Computed values

HSE06 hybrid DFT run on monoclinic HfO2 [P21/c], niobium–hydrogen defect pair (Nb_Hf–H_i), charge -1, spin 1/2, about C1 symmetry, nucleus: Nb with 1 H at 1.76 Å and 7 O at 2.08 to 2.32 Å, part of the defect and with the most spin (remark: transition-metal guests' couplings missed their lab check; the orbital term is left out, and may be large) finished: dipolar ⁹³Nb hyperfine coupling T (A∥ = A_iso + 2T) = -98.9 MHz
DD-PBE0 on HSE06 geometries run on monoclinic ZrO2 [P21/c], Hf on Zr's site next to Nb on Zr's site, charge -1, spin 1, about C1 symmetry, nucleus: Nb with 7 O at 2.11 to 2.28 Å, part of the defect and with the most spin (remark: transition-metal guests' couplings missed their lab check; the orbital term is left out, and may be large) finished: dipolar ⁹³Nb hyperfine coupling T (A∥ = A_iso + 2T) = 25.2 MHz
HSE06 hybrid DFT run on beta-Si3N4, niobium substitutional on silicon (Nb_Si), charge -1, spin 1, about Cs symmetry, nucleus: Nb with 5 N at 1.96 to 2.60 Å, part of the defect and with the most spin (remark: transition-metal guests' couplings missed their lab check; the orbital term is left out, and may be large) finished: dipolar ⁹³Nb hyperfine coupling T (A∥ = A_iso + 2T) = 33.8 MHz
r²SCAN on HSE06 geometries run on diamond-cubic Ge [Fd-3m], Nb on Ge's site, at the measured lattice, charge -1, spin 1, about Td symmetry, nucleus: Nb with 4 Ge at 2.53 Å, part of the defect and with the most spin (remark: transition-metal guests' couplings missed their lab check; a mean over unlike nuclei or directions; the orbital term is left out, and may be large; in a test radical the isotropic part was over 25% off the all-electron value) finished: dipolar ⁹³Nb hyperfine coupling T (A∥ = A_iso + 2T) = 0.00 MHz
DD-PBE0 on HSE06 geometries run on alpha-Al2O3, niobium substitutional on aluminum (Nb_Al), charge +1, spin 1/2, about C1 symmetry, nucleus: Nb with 6 O at 1.90 to 2.09 Å, part of the defect and with the most spin (remark: transition-metal guests' couplings missed their lab check; the orbital term is left out, and may be large) finished: dipolar ⁹³Nb hyperfine coupling T (A∥ = A_iso + 2T) = -114 MHz